First-principles data

Compound	Symmetry	Case	Functional	Remark	Result
tetragonal (P42/nmc) phase of HfO2 with cation-site La on 12.5% of cation sites and anion-site F on 6.25% of anion sites	-	zero pressure, one Hf28La4O60F4 SQS	r²SCAN+rVV10	not checked against measurements; the tetragonal cell is distorted, and is tetragonal only on average	one third of the trace of the optical dielectric tensor 4.59
second intermediate in the aqueous cleavage of the Ge-O bond of Ge(OH)3-OSiH3 (a cluster model of SiGe's oxide) by water	-	2 further explicit waters, in pure water, associative path; at this point: adduct	B3LYP-D4/C-PCM	-	Ge–O distance to the leaving group 1.883 angstrom
HfZrO4 (hafnium zirconate)	Pc	Al–La defect pair (Al_Hf–La_Zr), polar orthorhombic phase, Hf and Zr in alternate (001) planes, charge -1, spin 1/2, about C1 symmetry, nucleus: O with 1 Al at 1.87 Å, 1 O at 2.11 Å, 1 Zr at 2.14 Å and 1 La at 2.50 Å, with the most spin	r²SCAN on HSE06 geometries	this charge is never the stable one	¹⁷O quadrupolar coupling constant C_Q -6.93 MHz; local spin population from Voronoi analysis 0.466 electrons
oxidation of the silicon model compound SiH(SiH3)2–H at the Si–H bond with HO2⁻ in water	-	stepwise oxidation, etchant concentration 1 mol/L, no extra explicit H2O	B3LYP-D4/C-PCM	this method missed its lab check; with so few waters the barrier may be far off	Gibbs free energy increase at 25 °C between the two points that define the ωB97M-V barrier 37.8 kJ/mol
quartz (silicon dioxide)	P3_221	S–vacancy defect pair (S_O–V_O), charge +1, spin 1/2, about C1 symmetry, nucleus: Si with 4 O at 1.58 to 1.81 Å, part of the defect, 4.5 Å from the atom with the most spin	DFT-HSE06	this charge is never the stable one	local spin population from Voronoi analysis 0.001 electrons
zincite (zinc(II) oxide)	-	Na–S defect pair (Na_Zn–S_O), charge +1, C1 symmetry, further mode above the host's phonon bands: the highest of 3, largest on an O with 4 Zn as neighbours	DFT-r2SCAN	-	harmonic vibrational frequency 629 cm⁻¹
InGaZnO4 (R3m) with Se on 11.1% of the Ga sites (1.4×10²¹ cm⁻³)	-	crystal with Ga and Zn in separate layers, periodic array of neutral dopants, at the undoped r2SCAN lattice, site symmetry m, no spin-orbit coupling	LAK on r²SCAN geometries	not checked against measurements; another form is close in energy, and other methods may prefer it	mean energy of the majority-spin Se p level in the conduction band (above the valence band edge) 4.50 eV; bottom of the majority-spin Se p level in the conduction band (above the valence band edge) 4.30 eV; top of the majority-spin Se p level in the conduction band (above the valence band edge) 4.75 eV; filling of the majority-spin Se p level in the conduction band 0.0 %; share on Se of the majority-spin Se p level in the conduction band 35 %
gaseous CoCp(CO)(CNMe)	-	name: carbonyl(cyclopentadienyl)(methyl isocyanide)cobalt	G0W0@ωB97X-D3(BJ)//ωB97X-D3(BJ)	not checked against measurements	binding energy of occupied level 19 counted down from the HOMO, degenerate levels counted once 18.0 eV; binding energy of occupied level 20 counted down from the HOMO, degenerate levels counted once 18.6 eV; binding energy of occupied level 21 counted down from the HOMO, degenerate levels counted once 22.3 eV; binding energy of occupied level 22 counted down from the HOMO, degenerate levels counted once 24.9 eV; binding energy of occupied level 23 counted down from the HOMO, degenerate levels counted once 26.8 eV; binding energy of occupied level 24 counted down from the HOMO, degenerate levels counted once 29.7 eV
polar o-Hf0.5Zr0.5O2 co-doped on the cation sublattice with Sr (3.12%) and Ta (6.25%)	-	stress-free, one Zr15Hf14Ta2SrO64 SQS, monodomain, 1 = long axis, 3 = polarization direction with fluorite as the nonpolar reference	DFT-r2SCAN	not checked against measurements	elastic tensor component C44 88 GPa; elastic tensor component C55 84 GPa; elastic tensor component C66 124 GPa
amorphous gallium-zinc oxide (1:5 Ga:Zn)	-	Zn atom (bonded to 4 O; to 5 O without the defect; 3.94 Å from the defect) at an O vacancy holding one H (charge +1; as H on metal; the missing O was bonded to 2 Ga and 1 Zn; nearest metals Ga at 1.7 Å, Zn at 2.0 Å, Ga at 2.9 Å, Zn at 3.1 Å and Ga at 3.4 Å)	LAK on r²SCAN geometries	such values missed their lab check; a learned potential made the glass	zinc-67 quadrupolar coupling C_Q -23.6 MHz
4H-carborundum	-	N–N defect pair (N_C–N_i), 4H polytype, charge +1, Cs symmetry, local vibrational mode: the 2nd highest of 5	DFT-r2SCAN	-	harmonic vibrational frequency 1079 cm⁻¹; harmonic wavenumber ν̃ with both of the defect's nitrogen-14 atoms replaced by nitrogen-15 1051 cm⁻¹; harmonic wavenumber for ²⁸Si → ³⁰Si substitution at a site 1.67 Å from the N atom of the defect 1073 cm⁻¹
elementary step Al(CH3CH(CH2)CH3)2(CH2CHCH2)(ads) → Al(CH3CH(CH2)CH3)(CH2CHCH2)(ads) + CH3CH(CH2)CH3(ads) on the Al termination of NiAl(100)	-	-	rev-vdW-DF2	-	TS Al···C distance (bond cleavage) 2.68 angstrom; magnitude of the TS imaginary frequency with the slab atoms held fixed 62 cm⁻¹; E_ZPE(TS) − E_ZPE(IS) 0.04 eV
hydroxylated α-Al2O3(0001) surface with 15.3 bridging OH groups per nm²	-	intact adsorbed tBuCOOH, at a coverage of 0.73/nm²	r²SCAN on r²SCAN+rVV10 geometries	-	adsorbate-induced vacuum level shift relative to the adsorbate-free surface 0.10 eV
amorphous In-Ga-Zn oxide (In:Ga:Zn = 2:1:3)	-	O atom (bonded to 1 Ga and 2 Zn; 3.58 Å from the defect) at interstitial H (charge -1; as H on metal; nearest metals Zn at 1.5 Å, Zn at 1.8 Å, Zn at 1.9 Å, Zn at 2.9 Å and Zn at 3.4 Å)	DFT-r2SCAN	such values missed their lab check; a learned potential made the glass; usually not the lowest form at this charge; includes a lasting rearrangement of the glass	C_Q(¹⁷O) 4.14 MHz; η_Q 0.58
silicon-rich amorphous SiN:H containing 13 at.% hydrogen (modeled as Si52N56H16)	-	reaction Si-H + HCl → Si-Cl + H2 of one molecule with one Si-H bond, attacked site SiH_1N_2Si_1, representative 1.48 Å bond, leaving H bound to 1 Si	rev-vdW-DF2 on r²SCAN+rVV10 geometries	not checked against measurements; the glass is a bond-switching model	energy of the molecular precursor state relative to the gas-phase molecule plus the empty glass 0.49 eV
OSG (SiCOH) with one methyl group per three Si atoms (modeled as Si30C10O55H30)	-	reaction Si-CH3 + HBr → Si-Br + CH4 of one molecule with one Si-CH3 bond, one site picked for a low-lying TS, d(Si–C) = 1.83 Å, attacked Si bound to 3 O + 1 C, leaving C to 3 H + 1 Si, ∠Si–C–X = 110°, 110°, 112°	r²SCAN+rVV10	not checked against measurements; the glass is a bond-switching model	energy of the molecular precursor state relative to the gas-phase molecule plus the empty glass -0.23 eV